DFT results

compound	symmetry	case	method	remark	result
cubic Laves phase Co2Ti	-	dilute Ni impurity	DFT (r2SCAN)	it replaces Ti; with a chemical potential of -0.82 eV for the replaced atom	heat of solution from its element -0.33 eV
AsBaCaMgP	#36	point defect O_P, in the growth limit that most favours this defect	r2SCAN+rVV10 with HSE06 band edges	-	formation energy with Fermi level at valence band top (charge +1) 1.03 eV; formation energy with Fermi level at valence band top (charge 0) 2.21 eV; formation energy with Fermi level at valence band top (charge -1) 4.14 eV